DFT results

Q: What does the study of a defect (r²SCAN, along one configuration coordinate) give for phosphorus substituting for sulfur in NaLaS2O8 (space group No. 2)?
A: The HR factor of the defect is 21.2 and the acceptor emission bandwidth at RT is 0.851 eV.

Task: estimate the the study of a defect (r²SCAN+rVV10, along one configuration coordinate) result for arsenic substituting for selenium in Re3Tl2Se6 (space group No. 15).
Answer: HR factor of the defect 14.3 and acceptor emission bandwidth at RT 0.23 eV

Task: estimate the the study of a defect (r²SCAN, along one configuration coordinate) result for silicon substituting for vanadium in β-V2Zn2O7.
Answer: HR factor of the defect 18.6 and acceptor emission bandwidth at RT 0.673 eV

Task: estimate the the study of a defect (r²SCAN+rVV10, along one configuration coordinate) result for Pd on Ag's site in Ag2HgGeSe3S (space group Cm).
Answer: HR factor of the defect 8.0 and acceptor emission bandwidth at RT 0.21 eV

Q: What does the study of a defect (r²SCAN, along one configuration coordinate) give for Li on Zn's site in Zn2WO4 (space group C2/c)?
A: The HR factor of the defect is 32.3 and the acceptor emission bandwidth at RT is 0.45 eV.

Q: What does the study of a defect (r²SCAN, along one configuration coordinate) give for nitrogen substituting for oxygen in SiO2 (space group No. 221)?
A: The HR factor of the defect is 12.3 and the acceptor emission bandwidth at RT is 0.838 eV.

Q: What does the study of a defect (r²SCAN, along one configuration coordinate) give for N on O's site in monoclinic ZrO2 (space group P21/c)?
A: The HR factor of the defect is 18.0 and the acceptor emission bandwidth at RT is 0.618 eV.

Task: estimate the the study of a defect (r²SCAN+rVV10, along one configuration coordinate) result for arsenic substituting for selenium in cinnabar-type HgSe.
Answer: HR factor of the defect 22.7 and acceptor emission bandwidth at RT 0.28 eV

Task: estimate the the study of a defect (r²SCAN, along one configuration coordinate) result for sodium substituting for calcium in rankinite (Ca3Si2O7).
Answer: HR factor of the defect 19.1 and acceptor emission bandwidth at RT 0.818 eV

Task: estimate the the study of a defect (r²SCAN+rVV10, along one configuration coordinate) result for phosphorus substituting for sulfur in N3SO2F (space group No. 9).
Answer: HR factor of the defect 6.5 and acceptor emission bandwidth at RT 0.526 eV

Q: What does the study of a defect (r²SCAN, along one configuration coordinate) give for silicon substituting for phosphorus in SnIn2ZnP4 (space group No. 121)?
A: The HR factor of the defect is 5.5 and the acceptor emission bandwidth at RT is 0.23 eV.

Task: estimate the the study of a defect (r²SCAN, along one configuration coordinate) result for antimony substituting for tellurium in CdAg2SiTeS3 (space group No. 8).
Answer: HR factor of the defect 7.6 and acceptor emission bandwidth at RT 0.27 eV